m-hafnium(IV) oxide, Al_{Hf}–V_{O} complex | PBE0 | binding energy Eb ((Al_{Hf}-V_{O})•• from Al_{Hf}× + V_{O}••, positive = bound): 0.95 eV | binding energy Eb ((Al_{Hf}-V_{O})• from Al_{Hf}′ + V_{O}••, positive = bound): 1.26 eV | binding energy Eb ((Al_{Hf}-V_{O})× from Al_{Hf}′ + V_{O}•, positive = bound): 0.62 eV | binding energy Eb ((Al_{Hf}-V_{O})′ from Al_{Hf}′ + V_{O}×, positive = bound): 0.06 eV | binding energy Eb ((Al_{Hf}-V_{O})′′ from Al_{Hf}′ + V_{O}′, positive = bound): -0.21 eV
Ba(BF₄)(PF₆) [P-62m, No. 189] | r2SCAN | volume per atom: 14.8 A^3/atom
LaPd [Cmcm], (110) surface, ending in La over Pd | r2SCAN | WF: 2.22 eV
CaBiO(PO₄) [P-1, No. 2], (001)-oriented surface, terminated by O over Bi, from the bulk band edges | HSE06 | ionization energy: 6.37 eV
CaPd3P [Aea2], (011) surface, ending in Pd over 2 Pd, Pd and PdP and, on the other side, ending in P over CaPd | r2SCAN | surface energy averaged over both terminations: 1.30 J/m² | mean surface stress (fxx + fyy)/2 (tension positive): 0.9 N/m
Ba₄Nb₁₄O₂₃ [Cmmm, No. 65], (110)-oriented surface, terminated by O over NbO and NbO | r2SCAN | WF: 3.67 eV
SmCu4Ag [F-43m], (110) surface, ending in SmCu2Ag over 2 Cu | r2SCAN | WF: 3.14 eV
barium hexafluorohafnate [Cmme, No. 67], S_{F}, Wyck. pos. 8m, x/a = 0, y/b = 0.07, z/c = 0.16 | r2SCAN with HSE06 band edges (remark: further charges may be stable) | E(3+/1+) - E_VBM: 3.51 eV | E_CBM - E(3+/1+): 6.02 eV | E(1+/0) - E_VBM: 4.09 eV | E_CBM - E(1+/0): 5.44 eV | E(0/1-) - E_VBM: 4.62 eV | E_CBM - E(0/1-): 4.91 eV